bare Cu(100), ordered monolayer of the phosphonic acid C11H25O3P (R-PO(OH)2 → RPO3H* + ½ H2, R = undecyl), 3.94 molecules per nm², 1 per cell by BEEF-vdW on rev-vdW-DF2 geometries (remark: not checked against measurements) → average reaction energy per adsorbate (uncoated surface and gas as reference, negative = favourable) -1.87 eV, WF of the uncoated surface 4.77 eV
bare monoclinic HfO2(-111), ordered monolayer of the amine C6H7N (R-NH2 → RNH2*, R = phenyl), 4.58 molecules per nm², 2 per cell by BEEF-vdW on rev-vdW-DF2 geometries (remark: not checked against measurements; protons moved, so the layer isn't quite the equation's product) → average reaction energy per adsorbate (uncoated surface and gas as reference, negative = favourable) -0.73 eV